First-principles data

[rev-vdW-DF2] subsurface N interstitial in RhAl(110) (Al/Rh termination), the most weakly bound atom of an adsorbed layer of 5.3 N atoms/nm² (4 per cell), with the others left on the surface, most stable site up to 2.15 Å deep: signed vertical distance of N above the clean slab's top atoms = -0.81 Å, minimum N–Al interatomic distance = 1.89 Å, minimum N–Rh interatomic distance = 2.09 Å, distance from N to its nearest N neighbor in the adlayer = 2.97 Å, partial charge on N from Bader analysis = -1.48 e
[rev-vdW-DF2] subsurface interstitial N under the Si/Ti-terminated Ti5Si3(0001) surface, 2.1 N atoms/nm², most stable site up to 2.15 Å deep: signed vertical distance of N above the clean slab's top atoms = -1.35 Å, minimum N–Ti interatomic distance = 2.07 Å, partial charge on N from Bader analysis = -1.73 e
[rev-vdW-DF2] transition state for N diffusion into Ru(101̄1), 1.5 N atoms/nm², between its most stable site on the surface and that up to 2.15 Å deep: signed vertical distance of N above the clean slab's top atoms = -0.29 Å, minimum N–Ru interatomic distance = 1.81 Å, partial charge on N from Bader analysis = -0.89 e